formula & system & functional & remark & result \\
\hline
bilayer of H-MoSeTe (Se-Mo-Te from the bottom) in AbA BaB stacking & sites lettered from the bottom, anions in capitals & HSE06 on r2SCAN+rVV10 geometries & not checked against measurements & computed band gap 1.03 eV \\
polar Pca2₁ Hf$_{0.25}$Zr$_{0.75}$O$_{2}$ containing Y on 12.5% of cation sites together with compensating O-site vacancies on 3.12% of O sites & stress-free, one quasi-random Zr21Hf7Y4O62 cell, uniform polarization reversal with the polar and spacer layers swapping roles & HSE06 on r2SCAN+rVV10 geometries & a more distorted form of the stress-free polar phase is lower & computed band gap (at the transition state) 5.24 eV \\
rock-salt MgO with 2 B for Mg and 1 Mg vacancy in 16 formula units & lowest arrangement found, stress-free, space group Fmm2 & HSE06 on r2SCAN+rVV10 geometries & not checked against measurements & computed band gap 6.15 eV \\
antipolar orthorhombic (Pbca) ZrO2 & clamped to the polar phase's (101) plane at -3% biaxial strain, in its own lowest orientation & HSE06 on r2SCAN+rVV10 geometries & not checked against measurements & computed band gap 5.50 eV \\
aluminum and tantalum co-doped o-HfO$_{2}$ (Pbcn), dopant contents 6.25% Al and 6.25% Ta of cation sites & clamped to the polar phase's (001) plane at -2% biaxial strain, in its own lowest orientation, one quasi-random Hf28Al2Ta2O64 cell & LDA & not checked against measurements & computed band gap (counting any defect levels) 4.14 eV \\
zb-Zn$_{0.67}$Mg$_{0.33}$O with 2.08% Se on the anion sublattice & stress-free, one quasi-random Zn32Mg16O47Se cell & HSE06 on r2SCAN+rVV10 geometries & this method missed its lab check & computed band gap (counting any defect levels) 2.70 eV \\
nitrogen-doped polar orthorhombic Hf$_{0.5}$Zr$_{0.5}$O$_{2}$ (space group Pca2_1), N on 3.12% of anion sites, compensating V_O on 1.56% of O sites & (001) film at 0% biaxial strain, one quasi-random Hf16Zr16O61N2 cell, uniform polarization reversal with oxygen crossing the cation planes, through Pbcm & HSE06 on r2SCAN+rVV10 geometries & - & computed band gap (at the transition state) 4.07 eV \\
heterobilayer of PtSSe over PtS$_{2}$, stacked AbC AcB, with atomic planes Se, Pt, S from the bottom up in the upper layer & sites lettered from the bottom, anions in capitals, strained to a common lattice & LDA & not checked against measurements & computed band gap 0.84 eV \\
Be/Sn co-substituted wurtzite GaN with cation-site fractions of 4.17% Be and 4.17% Sn & stress-free, one quasi-random Ga44Be2Sn2N48 cell & HSE06 on r2SCAN+rVV10 geometries & this method missed its lab check & computed band gap (counting any defect levels) 3.03 eV \\
Y-substituted Al$_{0.67}$Sc$_{0.33}$N in the layered hexagonal phase, kept flat, with Y at 16.7% cation-site occupancy & clamped to the wurtzite phase's (0001) plane at 0% biaxial strain, one quasi-random Al24Sc16Y8N48 cell & LDA & the same calculation in HSE06 missed its lab check & computed band gap (counting any defect levels) 0.85 eV \\
Mg-Si co-doped h-BN-like AlN (8.33% Mg, 8.33% Si of cation sites), constrained to be planar & clamped to the wurtzite phase's (0001) plane at -3% biaxial strain, one quasi-random Al40Mg4Si4N48 cell & r2SCAN+rVV10 & the same calculation in HSE06 missed its lab check & computed band gap (counting any defect levels) 3.98 eV \\
polar Pca2₁ Hf$_{0.5}$Zr$_{0.5}$O$_{2}$ containing Be on 3.12% of cation sites together with compensating O-site vacancies on 1.56% of O sites & (001) film at 0% biaxial strain, one quasi-random Zr16Hf15BeO63 cell, uniform polarization reversal with oxygen crossing the cation planes, through Pbcm & HSE06 on r2SCAN+rVV10 geometries & - & computed band gap (at the transition state) 5.12 eV \\
polar Pca2₁ HfO$_{2}$ containing Sc on 6.25% of cation sites together with compensating O-site vacancies on 1.56% of O sites & (001) film at 0% biaxial strain, one quasi-random Hf30Sc2O63 cell, uniform polarization reversal through the tetragonal structure & HSE06 on r2SCAN+rVV10 geometries & - & computed band gap (at the transition state) 5.67 eV \\
tetragonal (P42/nmc) Hf0.75Zr0.25O2 with Ca on 3.12% of the cation sites and compensating vacancies on 1.56% of the O sites & stress-free, one quasi-random Hf23Zr8CaO63 cell & HSE06 & not checked against measurements & computed band gap (counting any defect levels) 5.84 eV \\
TiO$_{2}$/GeO$_{2}$ superlattice (anatase structure, (001) orientation) & 5 and 1 cation planes in turn, stress-free, space group I-4m2 & r2SCAN+rVV10 & not checked against measurements & computed band gap 2.37 eV \\
Al$_{0.75}$Sc$_{0.25}$N in the sodium chloride structure with Ca occupying 2.08% of the cation positions and O occupying 2.08% of the anion positions & stress-free, one quasi-random Al35Sc12CaN47O cell & r2SCAN & the same calculation in HSE06 missed its lab check & computed band gap (counting any defect levels) 2.16 eV \\
Hf$_{0.5}$Zr$_{0.5}$O$_{2}$ in the antipolar Pbca structure, dual-substituted on the cation sublattice with 6.25% Al and 3.12% W & stress-free, one quasi-random Zr15Hf14Al2WO64 cell & r2SCAN+rVV10 & not checked against measurements & computed band gap (counting any defect levels) 3.01 eV \\
Ca-Hf co-doped h-BN-like GaN (8.33% Ca, 8.33% Hf of cation sites), constrained to be planar & clamped to the wurtzite phase's (0001) plane at 0% biaxial strain, one quasi-random Ga40Ca4Hf4N48 cell & PBEsol & the same calculation in HSE06 missed its lab check & computed band gap (counting any defect levels) 1.47 eV \\
rock salt ZnO with Se on 4.17% of the anion sites & stress-free, Zn48O46Se2 cell & HSE06 on r2SCAN+rVV10 geometries & this method missed its lab check & computed band gap (counting any defect levels) 2.35 eV \\
a parallel bilayer of WGe2N4 in AbBcBbA BcCaCcB stacking & sites lettered from the bottom, anions in capitals & HSE06 on r2SCAN+rVV10 geometries & not checked against measurements & computed band gap 1.58 eV \\
Be-substituted ZnO in the layered hexagonal phase, kept flat, with Be at 25% cation-site occupancy & clamped to the wurtzite phase's (0001) plane at -3% biaxial strain, one quasi-random Zn36Be12O48 cell & r2SCAN & the same calculation in HSE06 missed its lab check & computed band gap (counting any defect levels) 1.90 eV \\
TiO$_{2}$:Be,W (rutile, 1 Be_Ti + 1 W_Ti in 16 f.u.) & lowest arrangement found, stress-free, space group P1 & HSE06 on r2SCAN+rVV10 geometries & not checked against measurements; the rutile cell is partly reconstructed; the rutile cell can't hold a distortion that may lower it & computed band gap 3.54 eV \\
In$_{2}$Se$_{2}$Te monolayer, α-In$_{2}$Se$_{3}$ structure, selenium-indium-selenium-indium-tellurium from the bottom & relaxed from a polar start, fourfold metal below and sixfold above & PBEsol & not checked against measurements; rough, as the gap is nearly or fully closed; a negative gap means that bands overlap & computed band gap 0.00 eV \\
polar orthorhombic (Pca21) Hf$_{0.5}$Zr$_{0.5}$O$_{2}$ with Ga on 3.12% of the cation sites and P on 3.12% of the cation sites & stress-free, one quasi-random Hf15Zr15GaPO64 cell & HSE06 & not checked against measurements & computed band gap (counting any defect levels) 5.59 eV \\